First-principles data

crystal & symmetry & case & theory & remark & result & experiment \\
\hline
In5N2P2As & R3m & +2.4% biaxial strain in the (0001) plane & PET-MAD-S 1.6 (machine-learned potential) & - & strain-induced change in total energy 10.89 meV/atom; mean in-plane stress (negative in compression) 3.271 GPa & - \\
La3RhZn2 & P4/mmm & - & PBEsol+DMFT & - & highest long-lived on-site d-electron moment in the paramagnetic (PM) phase 0.031 μB; largest unscreened (instantaneous) d-shell local moment 1.210 μB; quasiparticle mass renormalization 1.014 & - \\
RbCuTe (rubidium copper telluride) & P6$_{3}$/mmc & - & BEEF-vdW & - & mean atomic volume 33.0 Å3/atom & - \\
GeSn$_{6}$C & P3m1 & +2.4% (0001) biaxial strain, out-of-plane dimension fixed & GFN1-xTB (tight binding) & - & strain-induced change in total energy 11.99 meV/atom; mean in-plane stress (negative in compression) 2.910 GPa & - \\
HgZn3SeTe3 & Pmm2 & +2.25% shear strain between [100] and [010] & DFT (r2SCAN) & - & calculated E$_{g}$^dir 0.814 eV & - \\
Ba$_{2}$AlTaO$_{6}$ (barium aluminum tantalum oxide) & Fm$\bar{3}$m & pressurized to 8 GPa & DFT (r2SCAN) & - & lattice parameter a 7.866 Å; density 7.897 g/cc; mean nearest-neighbour distance 2.114 Å; shortest Ba–neighbor distance in the first coordination shell 2.781 Å; longest center-to-vertex distance in the Ba coordination polyhedron 2.781 Å; volumetric change -4.011 % & - \\
SrCaSn$_{2}$S$_{4}$ (strontium calcium tin sulfide) & P2/m & - & DFT (r2SCAN) & - & mean atomic volume 25.4 Å3/atom & - \\
TaNb$_{3}$B$_{4}$ (tantalum niobium boride) & Cm & - & PET-OMat-S (machine-learned potential) & - & bulk modulus B$_{0}$ 262 GPa & - \\
Ca$_{2}$BiSbO$_{6}$ & R3 & - & DFT-PBEsol & - & mean atomic volume 14.1 Å3/atom & - \\
NiWS$_{4}$ (nickel tungsten sulfide) & P2/c & - & hybrid DFT (HSE06) & - & frequency of the lowest Γ-point optical mode (negative values denote imaginary frequencies) -86.59 cm^-1 & - \\
MgCd3S3Se & Cm & - & DFT (r2SCAN) & - & electron effective mass 0.18 m₀ & - \\
VNiSi & C2/m & - & hybrid DFT (HSE06) & - & density of states within about 0.2 eV of the Fermi energy 0.436 states/eV per atom & - \\
Ga$_{5}$N$_{2}$As$_{3}$ & R3m & - & r²SCAN-L & - & calculated bandgap 0.00 eV & - \\
In$_{2}$GaBSb$_{2}$P$_{2}$ & Pmm2 & - & PBEsol+D3 & doubtful: it includes the strain energy of another functional's geometry & mixing energy relative to In$_{2}$GaBSb$_{4}$ and In$_{2}$GaBP$_{4}$ in the Pmm2 structure 73.57 meV/atom & - \\
Ba2ZnO2Br2 & C2/m & - & DFT-PBEsol & - & E$_{f}$ -2.26 eV atom⁻¹ & - \\
ZrS2 & P63mc & +1.2% uniaxial strain along [0001] & HSE06+D3 & - & mean atomic volume 23.8 Å3/atom & - \\
HfZrO$_{4}$ (hafnium zirconium oxide) & Cmmm & - & hybrid DFT (HSE06) & - & calculated bandgap 5.19 eV & - \\
RbKNaTiOF$_{5}$ & Imm2 & - & DFT (r2SCAN) & - & ε$_{s}$ 7.8 & - \\
AgCN & P6mm & - & PBEsol+D3(BJ) & - & E$_{f}$ 0.61 eV atom⁻¹ & AgCN (R3m): formation enthalpy 146.02 kJ/mol \\
Ru2O3 & R-3c & - & DFT-PBEsol & without LO-TO splitting & ω$_{max}$(Γ) 608 cm^-1 & - \\
Rb2AuH5 & I4mm & +2.4% biaxial strain in the (001) plane & HISS+SOC & - & mean atomic volume 20.4 Å3/atom & - \\
intermetallic Nb$_{2}$MnRu & Fm$\bar{3}$m & - & DFT-PBEsol & - & E$_{f}$ -0.15 eV atom⁻¹ & - \\
intermetallic YPd$_{6}$Al & P4/mmm & - & optB88-vdW & - & density of states within about 0.2 eV of the Fermi energy 0.685 states/eV per atom & - \\
BeCdZn2Se4 & Cm & - & DFT-PBEsol & - & electron effective mass 0.12 m₀ & - \\